Formula, Symmetry, System, Method, Remark, Result
gaseous Ga(NH2)(NHtBu), -, name: amido(tert-butylamido)gallium, ωB97M-V//ωB97X-D3(BJ), not checked against measurements, ionization energy (adiabatic) 6.11 eV
bilayer of H-MoSTe (Te-Mo-S from the bottom) on H-MoSTe (S-Mo-Te from the bottom) midway between AbA BaB and AbA CbC stacking, -, "stacking sequence read from the bottom up, capital letters denote anions", HSE06-D3(BJ) on r2SCAN+rVV10 geometries, "not checked against measurements; sensitive to the layer spacing, which this method didn't relax", relative energy with respect to AbA BaB stacking 70.80 meV per unit cell
the aqueous cleavage of the Si-N bond of SiF3-NHSiF3 (a cluster model of silicon nitride) by water (helped by H3PO4), -, "3 further explicit waters, etchant at 1 mol/L, associative path", LC-ωPBE-D3(BJ)/SMD//B3LYP-D4, this method missed its lab check; the change with temperature is unreliable; ωB97M-V's Si-N barriers are far below those from measured etch rates, per-bond log10 TST rate (rate in s⁻¹) for 1 M etchant at T = 80 °C 6.3; per-bond log10 TST rate (rate in s⁻¹) for 1 M etchant at T = 160 °C 5.9
gas-phase abstraction TiCpCl3 + GeH3 → TiCpCl2 + GeH3Cl, -, -, ωB97X-D3(BJ), -, Hirshfeld partial charge on the Ti atom of the first product 0.36 e; length of the newly formed Ge–Cl bond in the second product 2.15 Å; Mayer bond order (MBO) of the newly formed Ge–Cl bond in the second product 1.01; charge on the germanium centre in the second product by Hirshfeld partitioning 0.33 e
aqueous cleavage of the Si-N bond of Si(SiH3)2(NH2)-NHSiH3 (a cluster model of silicon-rich nitride) by water (helped by H3PO4), -, "associative pathway, 3 additional explicit waters, etchant concentration 1 mol/L", ωB97M-V/SMD//B3LYP-D4, "this method missed its lab check; no saddle was found, so a constrained structure stands in for it", "ΔG of TS1 for Si-O bond formation at 25 °C with respect to the separate reactants 18.8 kJ/mol; G(TS6, Si-N breaking) − G(separated reactants) at 25 °C -7.3 kJ/mol"
aqueous cleavage of the Si-O bond of SiF3-OAl(OH)3⁻ (a cluster model of a silicate of Al) by water (helped by H3PO4), -, "associative pathway, 3 additional explicit waters, etchant concentration 1 mol/L", ωB97M-V/C-PCM//B3LYP-D4, "this method missed its lab check; the change with temperature is unreliable; the vibrations don't confirm a saddle; the metal has fewer neighbors than in many solids, so may react far more easily than its film; the metal may hold too few waters; forms with a further bridge, which can be much lower, were left out", per-bond log10 TST rate (rate in s⁻¹) for 1 M etchant at T = 80 °C 4.6; per-bond log10 TST rate (rate in s⁻¹) for 1 M etchant at T = 160 °C 3.6
C, #227, "substitutional yttrium dopant, charge 0, spin 1/2, about Cs symmetry, nucleus: C with 4 C at 1.49 to 1.59 Å and 1 Y at 2.43 Å, 1.49 Å from the atom with the most spin, mean of 2 alike", HSE, -, "¹³C Fermi contact term a -13.9 MHz; dipolar part of the ¹³C hyperfine interaction, (A∥ − A_iso)/2 1.18 MHz; local spin population from Voronoi analysis -0.001 electrons; integrated s spin density inside the atomic PAW sphere -0.002 electrons; local p-channel spin population (PAW-sphere projection) -0.007 electrons"
a-Ga2O3, -, "O atom (bonded to 3 Ga at 1.88 to 1.92 Å), non-defective cell, melt-quench realization 6", LAK on r2SCAN geometries, such values missed their lab check; a learned potential made the glass, ¹⁷O quadrupole coupling constant (C_Q) 5.92 MHz
Mo(110) (clean surface), -, "N atom (bonded to 2 C and Si, and to Mo of the surface; one of 2 alike) of intact adsorbed SiH2(NEt2)2, at a coverage of 0.65/nm²", r2SCAN on r2SCAN+rVV10 geometries, "at best metastable, as a reacted form is lower", "Bader effective charge of nitrogen in the ground state -1.47 e; Bader charge on core-ionised N, counting the hole's positive charge -1.31 e; gain in QTAIM electron population of the adsorbate due to the core hole (exaggerates the charge transfer) 0.58"
ordered GeSe0.25S0.75, #2, "substitutional antimony on the selenium site, chemically ordered alloy, growth conditions giving the lowest formation energy, Δμ(Sb) = 0 eV, Δμ(Se) = -0.48 eV with respect to elemental Sb and Se", r2SCAN+rVV10 with HSE06 band edges, the defect may not keep this charge in a larger cell; not checked against measurements, "E_f(q = +2, EF = E_VBM) 1.41 eV"
a-InGaZnO (In:Ga:Zn = 1:2:1), -, "O atom (bonded to 1 In, 1 Ga and 1 Zn; 3.27 Å from the defect) at an O vacancy (charge +2; the missing O was bonded to 1 In and 2 Ga; nearest metals Ga at 2.1 Å, Ga at 2.3 Å, In at 3.2 Å, In at 3.4 Å and Ga at 3.5 Å)", r²SCAN, "not checked against measurements; a learned potential made the glass; the structure isn't a minimum in HSE06; includes a lasting rearrangement of the glass; without the cell's charged background, about 0.2 eV higher per unit of positive charge; with the core hole its sign may differ", "ΔEB(O 1s, initial state) with respect to the pristine-film O average -0.16 eV; defect-induced initial-state shift in the O 1s binding energy of the same atom 0.36 eV"
wurtzite AlN, #186, "substitutional boron on the aluminum site complexed with hydrogen at an interstitial site, net charge 0, electron spin 1/2, roughly Cs local symmetry", HSE, this charge is never the stable one, total spin population on the Al atoms 0.23 electrons; total spin population on the B atoms 0.49 electrons; total spin population on the H atoms 0.03 electrons; total spin population on the N atoms 0.25 electrons